- amorphous InGaZnO4 of low density (5.24 g/cm³), O atom (bonded to 1 In, 2 Ga and 1 Zn at 1.91 to 2.21 Å), defect-free, quenched sample 1: LAK on r2SCAN geometries (remark: such values missed their lab check; a learned potential made the glass) ¹⁷O quadrupolar coupling constant C_Q 3.67 MHz